{"formula": "tetragonal AlAsO4", "sg": "No. 82", "case": "+1% biaxial strain in the (001) plane", "xc": "DFT-r2SCAN", "energy relative to the unstrained cell [meV/atom]": 0.084, "mean in-plane stress, positive in tension [GPa]": 0.331}